Task: estimate the PBEsol result for trigonal In₅GaPAs₅ [P3m1] (-0.75% (0001) biaxial strain).
Answer: volume 27 Å³/atom

Q: What does PBE give for monoclinic Mg₂GaAl₃O₈ [C2/m]?
A: The computed smallest valence-to-conduction band gap at the same k-point is 3.797 eV.

Task: estimate the optB86b-vdW result for Ge3Si5 [Pm] (-2.4% uniaxial strain along [100]) (remark: doubtful: the gap is so narrow that the bands may be crossed or inverted).
Answer: computed smallest valence-to-conduction band gap at the same k-point 0.073 eV

Q: What does r²SCAN give for tetragonal ScHf₂TaO₈ [I-4]?
A: The volume is 11 Å³/atom.

Task: estimate the MACE-MPA-0 (machine-learned potential) result for monoclinic TaCr₃VN₅ [Cm] (+3.6% [010] uniaxial strain, lateral dimensions fixed).
Answer: total energy per atom referenced to zero strain 13.64 meV atom⁻¹ and σ_uniaxial (tensile > 0) 13.00 GPa

Q: What does SevenNet-0+D3(BJ) (machine-learned potential) give for Th2N2Se [I4/mmm]?
A: The single-crystal elastic constant C44 is 8.81 GPa and the VRH Poisson's ratio is 0.363.

Task: estimate the r²SCAN result for CrZn2Te3 [Imm2] (at 6 GPa).
Answer: net magnetic moment μ 0.7 Bohr magnetons per atom

Task: estimate the PBE result for orthorhombic Al₃B₄N₆P [Imm2] (+2% (100) biaxial strain).
Answer: D(E) averaged from about 0.4 eV below to about 0.4 eV above EF 0.080 states/eV per atom, total energy per atom referenced to zero strain 11.14 meV atom⁻¹ and half-trace of the in-plane stress tensor (compression negative) 10.16 GPa

Q: What does PBEsol give for rhombohedral TiSiC₂ [R3m] (+1% (0001) biaxial strain)?
A: The εs is 20.

Task: estimate the PBE result for rhombohedral Pb₂CGe [R3m].
Answer: E_f 1.0 eV per atom

Q: What does PBEsol give for tetragonal TaNbS₅ [I4mm]?
A: The E_f is -0.5 eV per atom.

Task: estimate the WC result for tetragonal V₃Nb₂C₅ [I4/mmm].
Answer: D(E) averaged from about 0.2 eV below to about 0.2 eV above EF 0.537 states/eV per atom

Task: estimate the PBE+D3 result for rhombohedral ordered In₀.₅Ga₀.₅S [R3m] (remark: without LO-TO splitting).
Answer: top zone-centre optical mode 322 cm-1

Task: estimate the HSE06 result for trigonal MgZnSSe [P3m1].
Answer: computed bandgap energy 2.7 eV

Task: estimate the GFN1-xTB (tight binding) result for GaAl4P5 [Imm2] (at 1 GPa).
Answer: volume 21 Å³/atom

Task: estimate the PET-MAD-S 1.6+D3(BJ) (machine-learned potential) result for W3MoS8 [Imm2] (-3% uniaxial strain along [100]).
Answer: volume 18 Å³/atom